At the PBEsol level, MnCrF4 (Cmmm) shows an E$_{form}$ of -2.18 eV/atom.